EAM (force field) predicts that orthorhombic Co2NiCu2 (space group No. 44) (-0.5% biaxial strain in the (010) plane) has an E(ε) − E(0) of 0.310 meV atom⁻¹ and an avg. in-plane stress (+ = tension) of -0.897 GPa.

DFT-PBEsol gives monoclinic ordered Ta0.5Nb0.5P (space group No. 7) a ΔE_f of -1.06 eV per atom.